Computed values

Task: estimate the optB88-vdW//r2SCAN+rVV10 result for (dimethylamino)trimethylsilane adsorbed on α-cristobalite SiO2(101) with 4.9 NH2 per nm² (1.63 nm² cell) (remark: not checked against measurements; the slab has a lower form; the surface is metastable, as it has a lower form).
Answer: molecular adsorption energy (negative if bound) -0.82 eV